Calculations on Bi2MnF12 in P1, No. 1 with r²SCAN+U yield a dNN(Mn–F) of 1.74 Å and a dNN(Bi–F) of 1.97 Å. Calculations on Sr2Pt3Si in Pmm2, No. 25 with r²SCAN yield a dNN(Pt–Si) of 2.28 Å, a shortest Pt–Pt distance of 2.60 Å and a dNN(Sr–Pt) of 3.14 Å.